First-principles data

Crystal; System; Theory; Remark; Isotropic ²⁷Al hyperfine coupling a [MHz]; Axial ²⁷Al hyperfine coupling b (A∥ = a + 2b) [MHz]
wurtzite AlN; silicon–vacancy defect pair (Si_Al–Va_N), charge +1, spin 1/2, about Cs symmetry, nucleus: Al with 3 N at 1.88 to 1.90 Å, 3.19 Å from the atom with the most spin, mean of 2 alike; r2SCAN on HSE06 geometries; the isotropic part lacks core polarization; 91.6; 8.22
theta-Al2O3; hydrogen–hydrogen defect pair (H_i–H_i), charge +1, spin 1/2, about C1 symmetry, nucleus: Al with 6 O at 1.85 to 2.01 Å, 3.99 Å from the atom with the most spin; PBEsol on HSE06 geometries; "this charge is never the stable one; the isotropic part lacks core polarization"; 23.2; 1.49